tetragonal P42/nmc Hf0.5Zr0.5O2 with Ga and P substituting 3.12% and 3.12% of the cations, respectively (cell and ions relaxed to zero stress, single Hf15Zr15GaPO64 SQS cell) was studied in r²SCAN+rVV10 (remark: the tetragonal cell is distorted, and is tetragonal only on average), where its mean Born effective charge of Ga equals 3.38 e, its mean Born effective charge of Hf equals 5.29 e, its mean Born effective charge of Zr equals 5.36 e, its mean Born effective charge of P equals 4.11 e and its mean Born effective charge of O equals -2.61 e.